Simulation summary

## RuGe2 (space group #64)
r2SCAN results
density of states within about 0.4 eV of the Fermi energy: 0.552 states/eV per atom

## Ca2Ir2O5 (space group #55), on the lattice of Ca2Co2O5
r2SCAN results
density of states within about 0.4 eV of the Fermi energy: 0.416 states/eV per atom

## SnFe3Ge2 (space group P-6m2), spins alternating (0001) planes
PBE results
density of states within about 0.4 eV of the Fermi energy: 0.757 states/eV per atom
largest single-site spin moment (m_max): 1.564 Bohr magnetons

## NiCo2CuAl2 (space group #115)
LDA results
density of states within about 0.4 eV of the Fermi energy: 1.106 states/eV per atom
spin polarization near the Fermi level: -58.20 %
largest single-site spin moment (m_max): 1.486 Bohr magnetons

## Zr5TiN6 (space group #47), -3% biaxial strain in the (001) plane
PBEsol results
density of states within about 0.4 eV of the Fermi energy: 0.328 states/eV per atom
E_strain: 37.87 meV atom⁻¹
average in-plane stress (σxx + σyy)/2 (tensile > 0): -18.45 GPa

## CrTiWN3 (space group P3m1)
LDA results
remark: doubtful
density of states within about 0.4 eV of the Fermi energy: 0.760 states/eV per atom

## SbB7P8 (space group #25)
LDA results
density of states within about 0.4 eV of the Fermi energy: 0.229 states/eV per atom

## KFe2Hg9 (space group #191)
r2SCAN+rVV10 results
density of states within about 0.4 eV of the Fermi energy: 0.518 states/eV per atom
spin polarization near the Fermi level: -35.82 %
largest single-site spin moment (m_max): 3.025 Bohr magnetons

## Ti6C5N (space group #12)
optB88-vdW results
density of states within about 0.4 eV of the Fermi energy: 0.195 states/eV per atom

## TiMo2ReS8 (space group #187), +4.5% shear strain between [11-20] and [1-100]
SCAN results
remark: doubtful
density of states within about 0.4 eV of the Fermi energy: 0.255 states/eV per atom

## W2GeSi3 (space group #6)
r2SCAN results
density of states within about 0.4 eV of the Fermi energy: 0.120 states/eV per atom

## Ba3Mg2Hf3As10 (space group Amm2), on the lattice of Ba3Mg2Hf3Sb10
AM05 results
density of states within about 0.4 eV of the Fermi energy: 0.389 states/eV per atom